| formula | case | functional | remark | result |
|---|---|---|---|---|
| 4H-SiC (P63mc) with a substitutional Mg concentration of 3.0×10²¹/cm³ (6.25% of Si lattice sites) | uncharged dopants in a regular array, each on a quasi-cubic site next to 4 carbon atoms, r2SCAN lattice as before doping, 3m symmetry at the dopant, SOC ignored | LAK on r2SCAN geometries | not checked against measurements; another form is close in energy, and other methods may prefer it | host-core-aligned shift of the conduction band minimum (CBM) with doping 0.111 eV; unfolded weight at the conduction band edge Ec 97 %; Mg character at the bottom of the conduction band 1.0 %; energy of the minority-spin conduction band edge relative to the majority-spin edge 0.003 eV |
| short-circuited Mo(110)/Hf0.5Zr0.5O2(001)/Mo(110) capacitor with a polar Pca2_1 film | 8 cation planes thick, ordered alloy, bcc Mo strained to the oxide's in-plane lattice, abrupt single-domain model, P relative to fluorite (cubic), top Mo electrode with its interface plane replaced by Ti, P toward the top interface | LDA on r2SCAN+rVV10 geometries | not checked against measurements; a band edge is near the Fermi level in r2SCAN+rVV10, so carriers may spill into the film; electrons in the film probably pin an interface's barrier | n-type barrier-height shift at the top interface compared with the unmodified one -0.96 eV |
| reaction Co(iPr-amd)2* → Co(iPr-amd)* + iPr-amd* on Co/Si-terminated CoSi(100) precovered with 1.9 N(CH3)2 per nm² | 1.56 nm² cell, iPr-amd: N,N'-diisopropylacetamidinate | harmonic transition-state theory on rev-vdW-DF2 | this method missed its lab check on clean surfaces' barriers; the barrier may be far too high, as the path may not begin at the reactant's lowest pose; the surface itself rearranges; the layer rearranges into a higher form than its reference, and a lower one may exist; only an estimate, as no saddle converged; may be too fast, as any rise to the separated fragments isn't counted | log10 of the reactive uptake coefficient at 300 °C, excluding site blocking by the layer -7.7 |
| diamond (C) | Mo(C) center, charge -1, spin 1/2, about D2d symmetry, nucleus: C with 4 C at 1.52 to 1.54 Å, 5.06 Å from the atom with the most spin, mean of 4 alike | DD-PBE0 on HSE06 geometries | - | isotropic ¹³C hyperfine coupling constant 2.87 MHz; ¹³C anisotropic hyperfine parameter b (A∥ = a + 2b) 0.15 MHz; integrated spin magnetization in the atom's Voronoi volume 0.001 electrons |